Calculated properties

Ag_i migration in monoclinic zirconium dioxide (path: the lowest for long-range travel, charge +2) was studied in r2SCAN (remark: a rival form or path lies close; the supercell may bias an open shell's anisotropy; not checked against measurements), where its migration barrier at a hydrostatic volume change of +1.5% equals 2.456 eV, its migration barrier at +2% biaxial strain in the (001) plane equals 2.567 eV, its migration barrier at -1% strain under uniaxial stress along [100] equals 2.725 eV and its migration barrier at +1% strain under uniaxial stress along [100] equals 2.628 eV. Within PBE0-D3(BJ) on r2SCAN+rVV10 geometries, the reaction Al-O + HBr → Al-Br + H-O of one molecule with one Al-O bond in amorphous-phase Al2SiO5 (one site selected for a low-lying transition state and product, d(Al–O) = 1.92 Å, ∠Al–O–Al = 124° and 127° involving this bond, attacked Al with 5 O neighbors, leaving O with 3 Al) (remark: barely checked against measurements; a learned potential made the glass; probably about 0.2 eV too low, to judge by coupled cluster on molecules; the search is unsure in glasses with a metal) is found to have a transition-state energy (relative to the free gas and the empty glass) of -0.23 eV and an activation barrier (from the molecule's lowest state beside the bond) of 0.40 eV. Within a mean-field microkinetic model on r2SCAN+rVV10//rev-vdW-DF2 (worse than guessing on published processes), thermal ALD of Al3Sc on Al/Sc-terminated Al3Sc(111) using ScCl3 and then AlH(CH3)2 (doses: 10 Pa for 2 s then 100 Pa for 10 s, with 5 s purges) (remark: this model missed its lab check; saturation is unsure, as dense layers rebuild the surface; the cycles deposit an excess of the co-reactant's metal, with solid C favoured; the co-reactant alone keeps depositing its own metal) is found to have a net Sc growth per cycle (200 °C) of 0.00 atoms/nm². Within r2SCAN+rVV10, Ru on Mg's site in Mg3CdTe4 in P-43m (an ordered alloy) is found to have a distance from the Ru atom to its nearest neighbour, Te (charge +2) of 2.56 Å, a displacement of the Ru atom from the lattice site (charge +2) of 0.02 Å, a distance from the Ru atom to its nearest neighbour, Te (charge +1) of 2.60 Å, a displacement of the Ru atom from the lattice site (charge +1) of 0.13 Å, a distance from the Ru atom to its nearest neighbour, Te (charge -1) of 2.71 Å and a displacement of the Ru atom from the lattice site (charge -1) of 0.00 Å. Within HISS, V_O+F near the interface of the Al-doped HfO2/SiO2 stack on Si(001) (0.5 Å into the amorphous SiO2 from interface 2, the first interface of SiO2 with HfO2) (remark: one site in one model; the passivant doesn't stay bonded at the defect; includes a wider rearrangement of the stack; the same calculation in HSE06 missed its lab check) is found to have a transition level above valence band of Si (+1/-1) of 0.67 eV. Ag adatom on α-Al2O3(0001)–OH with 15.3 bridging OH/nm², single-adatom limit was studied in transition-state theory on HSE06//r2SCAN+rVV10 with r2SCAN+rVV10's prefactor (remark: the same calculation in r2SCAN+rVV10 missed its lab check on barriers), where its rate per path of hopping in the easiest direction (25 °C) equals 7.6e+08 s⁻¹, its rate per path of hopping in the easiest direction (100 °C) equals 3e+09 s⁻¹, its rate per path of hopping in the easiest direction (250 °C) equals 1.4e+10 s⁻¹ and its rate per path of hopping in the easiest direction (400 °C) equals 3.4e+10 s⁻¹. Within r2SCAN+rVV10, the reaction N-H* + SiMe(OMe)3 → N-SiMe(OMe)2* + MeOH (first ligand exchange) on β-Si3N4(0001) with 6.0 NH2 and 6.0 NH per nm² (1.50 nm² cell) (remark: charges from the smooth valence density) is found to have a Bader charge of the reacting N atom at the transition state of -1.90 e, a Bader charge of the reacting H atom at the transition state of 0.56 e, a Bader charge of the reacting Si atom at the transition state of 3.05 e and a Bader charge of the reacting O atom at the transition state of -1.24 e. Within r2SCAN, a Si dangling bond backed by two C and one O near the interface of SiO2 on the (001) face of 3C-SiC (0.7 Å into the 3C-SiC from interface 1) (remark: one site in one model; shallow levels aren't counted) is found to have a stable charge with the Fermi level at the VBM of 3C-SiC of 1 e and a stable charge with the Fermi level at the CBM of 3C-SiC of 0.00 e.